DFT results

KMnW2O8 (space group C2/m, #12); r2SCAN+U shifted to the HSE06 gap; direct absorption onset at α = 1 μm⁻¹ 4.28 eV; calculated absorption threshold measured from the band-gap energy 0.82 eV; direct absorption onset at α = 10 μm⁻¹ 4.61 eV; absorption coefficient at 589 nm from direct transitions 0.00 per μm; limiting efficiency of a 0.5-micrometre-thick solar cell based on the direct absorption spectrum 0.4 %
Mg4Ag (space group R-3m, #166); DFT (r2SCAN); 4d-projected electron count per Ag site in the occupied bands 9.9; centre of gravity of the occupied Ag 4d states with respect to the Fermi energy -5.22 eV
SrZrO3 (space group R-3c, #167); r2SCAN shifted to the HSE06 gap; long-wavelength refractive index 1.98; electronic part of the relative permittivity (ε_el) 3.92; index of refraction at 589 nm 2.02; birefringence Δn at long wavelengths 0.027; Δn at 589 nm 0.029; Abbe number (ν_d) 38
CsMn(PO4)2 (space group C2/m, #12); r2SCAN+U; calculated E_gap 0.08 eV